Calculated properties

r2SCAN+rVV10 predicts that S39Ge35As26 glass (remark: a learned potential made the glass) has a mass density (ρ) of 3.868 g/cm³, a Young modulus of 35.5 GPa, a mean number of nearest neighbours of 2.94, an average nearest-neighbor bond length of 2.365 Å and an E_form of -0.110 eV atom⁻¹.

r2SCAN+rVV10 predicts that Ta2O5-TiO2-HfO2 glass (molar ratio 32.5:41.1:26.5) (remark: a learned potential made the glass) has a mass density (ρ) of 7.050 g/cm³, a Young modulus of 119 GPa, an average cation coordination number of 5.75, an average nearest-neighbor bond length of 1.988 Å and an E_form of -3.23 eV atom⁻¹.

r2SCAN+rVV10 predicts that amorphous Bi61Al32Ta7 oxide (remark: a learned potential made the glass) has a mass density (ρ) of 7.257 g/cm³, a Young modulus of 60.7 GPa, an average cation coordination number of 4.89, an average nearest-neighbor bond length of 2.123 Å and an E_form of -2.06 eV atom⁻¹.

r2SCAN predicts that amorphous Co50Fe21Zr17Nb12 (remark: a learned potential made the glass) has a mass density (ρ) of 8.147 g/cm³, a mean number of nearest neighbours of 12.4, an average nearest-neighbor bond length of 2.703 Å and an E_form of 0.0107 eV atom⁻¹.

r2SCAN+rVV10 predicts that HfO2-ZrO2-Al2O3-SiO2 glass (molar ratio 51.9:32.8:5.8:9.5) (remark: a learned potential made the glass) has a mass density (ρ) of 7.024 g/cm³, a Young modulus of 134 GPa, an average cation coordination number of 6.05, an average nearest-neighbor bond length of 2.069 Å and an E_form of -3.57 eV atom⁻¹.

a learned potential gives Se75Si18Sb7 glass a mass density (ρ) of 3.793 g/cm³ and a number density n of 31.37 atoms/nm³.

r2SCAN+rVV10 predicts that amorphous Si64Al28Zr8 oxynitride with 35% N (remark: a learned potential made the glass) has a mass density (ρ) of 3.090 g/cm³, a Young modulus of 146 GPa, an average cation coordination number of 4.29, an average nearest-neighbor bond length of 1.785 Å and an E_form of -2.33 eV atom⁻¹.

r2SCAN+rVV10 predicts that In2O3-SnO2-Al2O3 glass (molar ratio 32.6:48.5:18.9) (remark: a learned potential made the glass) has a mass density (ρ) of 6.037 g/cm³, a Young modulus of 124 GPa, an average cation coordination number of 5.47, an average nearest-neighbor bond length of 2.053 Å and an E_form of -2.11 eV atom⁻¹.

r2SCAN+rVV10 gives Zr0.64Si0.2Hf0.16O1.58N0.28 glass (remark: a learned potential made the glass) a mass density (ρ) of 5.585 g/cm³, a Young modulus of 137 GPa, an average cation coordination number of 5.92, an average nearest-neighbor bond length of 2.077 Å and an E_form of -3.20 eV atom⁻¹.

r2SCAN gives Fe78P13Nb9 glass (remark: a learned potential made the glass) a mass density (ρ) of 7.442 g/cm³, a mean number of nearest neighbours of 12.5, an average nearest-neighbor bond length of 2.616 Å and an E_form of -0.0521 eV atom⁻¹.

r2SCAN gives Fe56Ti20Co14Nb10 glass (remark: a learned potential made the glass) a mass density (ρ) of 7.305 g/cm³, a mean number of nearest neighbours of 12.7, an average nearest-neighbor bond length of 2.677 Å and an E_form of 0.0342 eV atom⁻¹.

r2SCAN+rVV10 predicts that HfO2-Al2O3-Ta2O5 glass (molar ratio 55.1:23.9:21) (remark: a learned potential made the glass) has a mass density (ρ) of 7.398 g/cm³, a Young modulus of 130 GPa, an average cation coordination number of 5.66, an average nearest-neighbor bond length of 1.994 Å and an E_form of -3.34 eV atom⁻¹.

r2SCAN+rVV10 predicts that Ga30In10Te60 glass (remark: a learned potential made the glass) has a mass density (ρ) of 5.443 g/cm³, a Young modulus of 29.5 GPa, a mean number of nearest neighbours of 3.24, an average nearest-neighbor bond length of 2.721 Å and an E_form of -0.303 eV atom⁻¹.

a learned potential predicts that amorphous Si72Al28 oxide has a mass density (ρ) of 2.312 g/cm³, a number density n of 69.22 atoms/nm³ and an average cation coordination number of 4.042.

r2SCAN+rVV10 predicts that In2O3-GeO2-SiO2-SnO2 glass (molar ratio 28.2:30.8:24.4:16.7) (remark: a learned potential made the glass) has a mass density (ρ) of 5.487 g/cm³, a Young modulus of 95.9 GPa, an average cation coordination number of 5.16, an average nearest-neighbor bond length of 1.994 Å and an E_form of -2.00 eV atom⁻¹.

r2SCAN+rVV10 gives TiO2-Ta2O5-Al2O3 glass (molar ratio 69.3:24.2:6.5) (remark: a learned potential made the glass) a mass density (ρ) of 5.477 g/cm³, a Young modulus of 100 GPa, an average cation coordination number of 5.46, an average nearest-neighbor bond length of 1.926 Å and an E_form of -3.16 eV atom⁻¹.

r2SCAN+rVV10 gives amorphous Si58Zn33Sr9 oxide (remark: a learned potential made the glass) a mass density (ρ) of 3.317 g/cm³, a Young modulus of 59.3 GPa, an average cation coordination number of 4.22, an average nearest-neighbor bond length of 1.868 Å and an E_form of -2.64 eV atom⁻¹.

r2SCAN predicts that Fe66B13Co11Mo10 glass (remark: a learned potential made the glass) has a mass density (ρ) of 7.919 g/cm³, a mean number of nearest neighbours of 12.4, an average nearest-neighbor bond length of 2.538 Å and an E_form of 0.109 eV atom⁻¹.

r2SCAN+rVV10 predicts that Hf0.7Y0.3O0.92N0.62 glass (remark: a learned potential made the glass) has a mass density (ρ) of 8.392 g/cm³, a Young modulus of 139 GPa, an average cation coordination number of 5.89, an average nearest-neighbor bond length of 2.190 Å and an E_form of -2.91 eV atom⁻¹.

r2SCAN+rVV10 gives amorphous In87Hf13 oxide (remark: a learned potential made the glass) a mass density (ρ) of 7.287 g/cm³, a Young modulus of 122 GPa, an average cation coordination number of 5.79, an average nearest-neighbor bond length of 2.156 Å and an E_form of -2.07 eV atom⁻¹.

r2SCAN+rVV10 predicts that SiO2-B2O3-TiO2 glass (molar ratio 66.7:13:20.3) (remark: a learned potential made the glass) has a mass density (ρ) of 2.273 g/cm³, a Young modulus of 49.9 GPa, an average cation coordination number of 3.86, an average nearest-neighbor bond length of 1.617 Å and an E_form of -2.93 eV atom⁻¹.

r2SCAN predicts that Fe60P24Nb10Si6 glass (remark: a learned potential made the glass) has a mass density (ρ) of 6.934 g/cm³, a mean number of nearest neighbours of 11.7, an average nearest-neighbor bond length of 2.591 Å and an E_form of -0.228 eV atom⁻¹.

r2SCAN+rVV10 gives Sb41Te32As27 glass (remark: a learned potential made the glass) a mass density (ρ) of 5.820 g/cm³, a Young modulus of 26.3 GPa, a mean number of nearest neighbours of 2.81, an average nearest-neighbor bond length of 2.781 Å and an E_form of 0.0733 eV atom⁻¹.

r2SCAN+rVV10 predicts that HfO2-Ta2O5-Al2O3 glass (molar ratio 78.8:12.1:9.1) (remark: a learned potential made the glass) has a mass density (ρ) of 8.489 g/cm³, a Young modulus of 144 GPa, an average cation coordination number of 6.07, an average nearest-neighbor bond length of 2.051 Å and an E_form of -3.51 eV atom⁻¹.